compound	space group	theory	remark	theoretical bandgap energy [eV]	experiment
tetragonal Zr2CuAs3	P-4m2, No. 115	hybrid DFT (HSE06)	-	0.00	-
monoclinic KLiSnAs2	C2/m, No. 12	hybrid DFT (HSE06)	-	0.60	-
CoTi(PO4)2	P-1	hybrid DFT (HSE06)	-	3.51	-
tetragonal Sr2NbVO6	I4/m, No. 87	GW (G0W0 from HSE06)	-	1.91	-
orthorhombic LiLa4PdO8	Cmmm, No. 65	hybrid DFT (HSE06)	-	1.24	-
NaBa4Al2B8O18Br3	P42nm	hybrid DFT (HSE06)	-	5.00	-
orthorhombic SrLaAuSe2S	Cmcm, No. 63	hybrid DFT (HSE06)	-	2.09	-
AgRhMo2O8	P-3m1	hybrid DFT (HSE06)	-	3.28	-
tetragonal PbTe3	P4/nmm, No. 129	r²SCAN+rVV10	-	0.00	-
orthorhombic RbSb	P212121, No. 19	hybrid DFT (HSE06)	-	1.13	band gap 0.88 eV
cubic Sc6Ru7Ga16	Fm-3m, No. 225	DFT (r2SCAN)	-	0.00	-
hexagonal Y2ScCu6	P6/mmm, No. 191	DFT (r2SCAN)	-	0.00	-
tetragonal Sr2AuZn4Sn3	P-4m2, No. 115	DFT (r2SCAN)	-	0.00	-
trigonal Na2PdTeO6	P-31c, No. 163	hybrid DFT (HSE06)	-	3.41	-
orthorhombic PdSe8Cl2	Pbca, No. 61	r²SCAN+rVV10	-	1.48	-
tetragonal Cd2GeSe4	I-4, No. 82	hybrid DFT (HSE06)	-	1.91	-
trigonal RbDyW2O8	P-3m1, No. 164	hybrid DFT (HSE06)	4f levels left out	6.17	-
monoclinic Ac2MgSnO6	P21/c, No. 14	DFT (r2SCAN)	-	4.51	-
orthorhombic AcUPu2O8	Pmmm, No. 47	DFT (r2SCAN)	-	0.00	-
triclinic LiMnO(AsO4)	P-1, No. 2	hybrid DFT (HSE06)	-	2.76	-
tetragonal La2Ni4RhSb3	P-4m2, No. 115	DFT (r2SCAN)	-	0.00	-
MnPdTeO6	P-31c	hybrid DFT (HSE06)	-	2.45	-
rhombohedral Y3MoO6	R-3, No. 148	hybrid DFT (HSE06)	-	3.25	-
cubic manganese mononitride	F-43m, No. 216	hybrid DFT (HSE06)	-	0.00	-